{"compound": "VMoS4", "space_group": "P-6m2", "method": "r²SCAN+rVV10", "density of states within about 0.2 eV of the Fermi level [states/eV per atom]": 0.134, "spin polarisation near the Fermi level [%]": -53.35, "largest spin moment on one atom [μB]": 0.965}
{"compound": "FeO", "space_group": "Fm-3m", "system": "+2% biaxial strain in the (001) plane", "method": "LDA", "remark": "doubtful", "density of states within about 0.2 eV of the Fermi level [states/eV per atom]": 0.942, "spin polarisation near the Fermi level [%]": -49.99}
{"compound": "Ta4N5", "space_group": "I4/m", "method": "GGA-PBE", "density of states within about 0.2 eV of the Fermi level [states/eV per atom]": 0.167}
{"compound": "CoCu2", "space_group": "I4/mmm", "system": "+1% biaxial strain in the (110) plane", "method": "r²SCAN", "density of states within about 0.2 eV of the Fermi level [states/eV per atom]": 0.628, "mean Fermi velocity [10⁵ m/s]": 4.518, "spin polarisation near the Fermi level [%]": -56.42, "largest spin moment on one atom [μB]": 1.860}
{"compound": "SbTiO3", "space_group": "R3m", "method": "GGA-PBEsol", "density of states within about 0.2 eV of the Fermi level [states/eV per atom]": 0.598, "spin polarisation near the Fermi level [%]": 69.18, "largest spin moment on one atom [μB]": 0.676}
{"compound": "CuPt-ordered Ga2AsSb", "method": "revTPSS", "remark": "doubtful", "density of states within about 0.2 eV of the Fermi level [states/eV per atom]": 0.014}
{"compound": "YTiO3", "space_group": "Pm-3m", "method": "GGA-PBE", "density of states within about 0.2 eV of the Fermi level [states/eV per atom]": 0.393, "shear modulus (Hill average) [GPa]": 58.12, "Young's modulus (Hill average) [GPa]": 158.2, "elastic constant C11 [GPa]": 340.3, "elastic constant C12 [GPa]": 114.4, "elastic constant C44 [GPa]": 35.99}
{"compound": "FePtNi4", "space_group": "P3m1", "method": "r²SCAN", "density of states within about 0.2 eV of the Fermi level [states/eV per atom]": 1.097, "spin polarisation near the Fermi level [%]": -73.35, "largest spin moment on one atom [μB]": 2.871}
{"compound": "TiTaSiGe", "space_group": "Cm", "system": "applied [001]–[010] shear of +1.8%", "method": "GGA-PBE", "density of states within about 0.2 eV of the Fermi level [states/eV per atom]": 0.499, "mean Fermi velocity [10⁵ m/s]": 4.375, "energy relative to the unstrained cell [meV/atom]": 0.950, "shear stress [GPa]": 0.996}
{"compound": "Ge3Sn2C3", "space_group": "P3m1", "system": "+1.2% uniaxial strain along [0001]", "method": "LDA", "density of states within about 0.2 eV of the Fermi level [states/eV per atom]": 0.319}
{"compound": "D019 Ti3Ga", "space_group": "P6_3/mmc", "method": "r²SCAN", "remark": "doubtful", "density of states within about 0.2 eV of the Fermi level [states/eV per atom]": 0.642}
{"compound": "Pt2GeSi", "space_group": "Pmn2_1", "system": "applied [001]–[100] shear of +2.4%", "method": "GGA-PBEsol", "density of states within about 0.2 eV of the Fermi level [states/eV per atom]": 0.238, "energy relative to the unstrained cell [meV/atom]": 2.481, "shear stress [GPa]": 2.111}